DFT results

Compound; Space group; Theory; Cell length a [angstrom]; Length of lattice vector b [angstrom]; Unit-cell parameter c [angstrom]; Density [g/cm^3]; Average nearest-neighbor distance [angstrom]; Shortest nearest-neighbor distance [angstrom]
ordered Ga0.8Al0.2Sb; Imm2; r²SCAN; 4.350; 21.73; 6.136; 5.237; 2.658; 2.656